DFT results

Calculations on an ordered monolayer of the carboxylic acid C12H25NO2 (R-COOH → RCOO* + H*, R = 11-aminoundecyl, H* on a surface anion) on adsorbate-free wurtzite-structure ZnO(10-10) (4.47 molecules per square nanometre, with 3 in the computational cell) with rev-vdW-DF2 yield a number of gauche defects in the tails of 0 per cell, a mean number of adsorbate–substrate bonds of 1.33 per molecule and an average O–Zn bond length (molecule–surface) of 1.97 Å.

With rev-vdW-DF2, we obtain for an ordered monolayer of the thiol C4H10S (R-SH → RS* + ½ H2, R = butyl) on pristine RuAl(110) (3.99 molecules per square nanometre, with 1 in the computational cell) (remark: r2SCAN+rVV10's magnetism here may be an artefact) a number of gauche defects in the tails of 0 per cell, a mean number of adsorbate–substrate bonds of 2 per molecule and an average S–Ru bond length (molecule–surface) of 2.34 Å.